Simulation summary

## hexagonal La$_2$PtSe in P6$_3$/mmc, (11-20) slab, thickness t = 10.3 Å
vdW-DF2 results
electron work function: 3.40 eV

## rhombohedral BaRhCu$_2$ in R3m, (11-20) slab, thickness t = 6.4 Å
PBEsol results
electron work function: 3.25 eV

## Zr3FeN in Cmcm, (110) surface, 9.3 Å film
r2SCAN results
electron work function: 3.04 eV

## orthorhombic In$_4$GeS$_3$ in Pmmn, (0 0 1) slab, thickness t = 8.5 Å
HSE06 results
remark: doubtful
electron work function: 4.39 eV

## orthorhombic TaNb$_2$Mo$_3$ in Pmma, (0 0 1) slab, thickness t = 9.6 Å
r2SCAN results
electron work function: 3.78 eV

## tetragonal Rh$_5$AgIn$_4$ in P4/mmm, (1 0 1) slab, thickness t = 9.4 Å
PBEsol results
electron work function: 4.06 eV

## tetragonal TiW$_2$ in I4/mmm, (0 0 1) slab, thickness t = 9.5 Å
HSE06 results
electron work function: 3.97 eV

## AuCu$_2$Sn$_4$, (0001) surface slab, slab thickness of about 9 Å, indexed in the ordered cell, Sn atoms nearest the surface replaced with Bi
HSE06 results
electron work function: 4.31 eV

## hexagonal Sc$_3$CoGa$_3$Sn$_2$ in P-62m, (10-10) slab, thickness t = 18.0 Å
PBEsol results
electron work function: 3.94 eV

## TiNiAl$_2$, (001) surface slab, slab thickness of about 12 Å, indexed in the ordered cell, Al atoms nearest the surface replaced with Ag
HSE06 results
electron work function: 4.12 eV

## cubic TiRuRhAl in F-43m, (1 1 0) slab, thickness t = 4.3 Å
r²SCAN+rVV10 results
electron work function: 4.72 eV

## hexagonal dichromium nitride, (10-10) slab, thickness t = 4.1 Å
r2SCAN results
electron work function: 4.23 eV
lab value: Cr2N (P-31m): work function = 3.45 eV (film, ion-plasma coating, glow-discharge cleaned, contact potential difference)